Calculated properties

crystal & symmetry & case & functional & result \\
\hline
BiGeSbTe₄ & P2, No. 3 & +2.4% (001) biaxial strain & GGA-PBE & unit-cell parameter a 7.587 Å; lattice parameter b 9.384 Å; c 7.286 Å; theoretical density 6.226 g/cm³; average nearest-neighbor distance 2.881 Å; shortest bond length from Bi to its first coordination sphere 2.964 Å \\
Al₆Ta₅Ti & P2/m, No. 10 & under 12 GPa pressure & r²SCAN & unit-cell parameter a 5.617 Å; lattice parameter b 3.907 Å; c 8.943 Å; theoretical density 10.02 g/cm³; average nearest-neighbor distance 2.765 Å; first-shell ⟨d⟩ at the Al site 2.878 Å \\